Calculated properties

With RPBE on r2SCAN geometries, we obtain for dissolved Pt in Ta2N (P-31m) (rich limits set by the pure elements or spontaneous vacancies, ignoring other compounds) (remark: not checked against measurements) an equilibrium activation energy of diffusion as an interstitial, from its most stable site (Ta-rich) of 4.95 eV and an equilibrium activation energy of diffusion as an interstitial, from its most stable site (N-rich) of 6.13 eV. Calculations on thermal atomic layer deposition of Mo on the (111) face of molybdenum from dicarbonyl(η5-cyclopentadienyl)nitrosylmolybdenum and then HCOOH (doses: 10 Pa for 2 s then 100 Pa for 10 s, with 5 s purges) with a mean-field microkinetic model on rev-vdW-DF2 (worse than guessing on published processes) (remark: this model missed its lab check; the precursor already loosens a ligand as it lands; the model has no sink for the precursor's carbon, so any that stays limits growth; saturation is unsure, as dense layers rebuild the surface; no growth of Mo, with solid C favoured; that may be false, as this functional puts deposition too far uphill) yield a net Mo growth per cycle (100 °C) of 0.00 atoms/nm². Calculations on an O atom (bonded to 2 In and 1 Zn; 3.73 Å from the defect) at an O vacancy (charge 0; the missing O was bonded to 1 In and 2 Ga; nearest metals In at 1.4 Å, Ga at 1.8 Å, Ga at 2.3 Å, In at 3.5 Å and In at 3.5 Å) in amorphous oxide with a metal composition of In:Ga:Zn = 3:1:1 with DFT (r2SCAN) (remark: not checked against measurements; a learned potential made the glass; it may ionize in a larger cell; with the core hole its sign may differ) yield an initial-state O 1s binding-energy shift (relative to its element's mean in the defect-free film) of -0.22 eV and an initial-state O 1s binding-energy shift (relative to the same atom without the defect) of 0.01 eV. Calculations on a Ga atom (with a share of the trapped electrons; neighbours O at 1.87, 1.89 and 2.07 Å; nearest metal Ga at 2.54 Å; 4.54 Å from the defect) at interstitial H (charge -1; as a hydroxyl; nearest metals Ga at 2.4 Å, Ga at 2.6 Å, Zn at 2.7 Å, Ga at 2.8 Å and Ga at 2.8 Å) in amorphous ternary oxide containing gallium and zinc in a mole ratio of 1 to 1 with DFT (r2SCAN) (remark: such values missed their lab check; a learned potential made the glass; metals trap two of the electrons) yield a quadrupole coupling C_Q of ⁷¹Ga of 26.4 MHz and a field-gradient asymmetry η of 0.73.